Simulation summary

| compound | symmetry | system | theory | result |
|---|---|---|---|---|
| Pt2Si | P31m | Sc substituting for Pt (11-fold site), 1 in 18 | hybrid DFT (HSE06) | density of states within about 0.4 eV of the Fermi level 0.149 states/eV per atom |
| Rh4NiZn | - | slab model of the (100) surface, ~13 Å thick, indexed on the ordered crystal's axes, outermost Ni replaced by Co | hybrid DFT (HSE06) | density of states within about 0.2 eV of the Fermi level 0.469 states/eV per atom; spin polarisation near the Fermi level -33.58 %; largest spin moment on one atom 2.482 μB |
| Sc5Si3 | P63/mcm | Mg dopant on a Sc site (15-fold site), 1-in-20 replacement | hybrid DFT (HSE06) | density of states within about 0.4 eV of the Fermi level 0.416 states/eV per atom |
| MnGaGe | I4/mmm | - | DFT (r2SCAN) | formation energy -0.12 eV per atom |